the reaction CH2CHCH2* → CH2CHCH* + H* on Si-terminated MnP-type RhSi(011) (axes b < a < c) precovered with 6.3 Cl per nm², 1.58 nm² cell / r2SCAN+rVV10//rev-vdW-DF2 (remark: not checked against measurements) / ΔE of reaction with adsorbates at infinite separation -0.29 eV
NH2- and NH-terminated a-Si3N4 (rearranged structure), one impact of a neutral 5 eV O atom, incident along the normal, on a line that passes 1.12 Å from N 4.2 Å below the top and 0.41 Å from Si 5.2 Å below the top, slab at 0 K / PBEsol on r2SCAN geometries (remark: not checked against measurements; one trajectory, not a mean; a learned potential made the glass) / net energy change after the O impact: relaxed slab with the O plus whatever left it at rest, minus pristine slab plus free O -2.21 eV
near-interfacial interstitial C in a stack of nitrided SiO2 on the polar faces of 4H-SiC, 2.2 Å into the amorphous SiO2 from interface 2, the C face, (000-1), of 4H-SiC against nitrided SiO2, bonded to 1 O + 1 Si at charge +2, bonded to 1 O + 2 Si at charge -2 / HSE06 (remark: one site in one model) / net spin magnetic moment in charge state +1 1 Bohr magnetons / distance from the C atom to its nearest bonded neighbor, O, in the +1 charge state 1.163 Å / intrinsic atomic orbital (IAO) partial charge of C in charge state +1 -0.03 e / maximum Hirshfeld spin moment on a single atom (O), charge state +1 0.37 Bohr magnetons
gaseous EtNH2, name: ethylamine / binary-encounter-Bethe (BEB) theory on G0W0 levels//ωB97X-D3(BJ) (remark: not checked against measurements) / incident electron energy at maximum ionization cross section 76 eV
a single Au adatom on Mo(100) / r2SCAN+rVV10 (remark: this method missed its lab check on barriers; the slab's magnetism may be an artefact) / adatom migration barrier for hopping in the most favourable direction 0.515 eV / hopping diffusion barrier E_hop along the next-easiest direction after the easiest 0.528 eV
thermal ALD of Al3Ti on Al-terminated Al3Ti(110) from TiCpCl3, then Al(CH3)2Cl, then H2, doses: 10 Pa for 2 s then 100 Pa for 10 s then 100 Pa for 10 s, with 5 s purges / a mean-field microkinetic model on r2SCAN+rVV10//rev-vdW-DF2 (worse than guessing on published processes) (remark: this model missed its lab check; the model has no sink for the precursor's carbon, so any that stays limits growth; saturation is unsure, as dense layers rebuild the surface; the cycles deposit an excess of the co-reactant's metal, with solid C favoured; the co-reactant alone keeps depositing its own metal; not yet steady) / net areal density of Al atoms added per cycle at 400 °C 88 atoms/nm² / net areal density of Ti atoms added per cycle at 400 °C 0.00 atoms/nm²
aqueous-phase process H3PO4 + SiH(OH)(GeH3)2 → H2O + P(O)(OH)2(OSiH(GeH3)2), undissociated molecules at 1 mol/L in pure water, no explicit solvent / DLPNO-CCSD(T)/CBS//B3LYP-D4 plus ωB97M-V/SMD solvation (remark: checked against only a few measurements) / Gibbs free energy of reaction at 25 °C 1.6 kJ mol⁻¹
Au on Si's site with added H near the interface of SiO2 on Si0.75Ge0.25(001) strained to Si, 3.6 Å into the Si0.75Ge0.25 from interface 1 / HSE06 (remark: one site in one model; shallow levels aren't counted) / stable defect charge at E_F − E_V = 0, with E_V that of Si0.75Ge0.25 0.00 e / stable charge state for the Fermi level at the Si0.75Ge0.25 conduction band minimum -2 e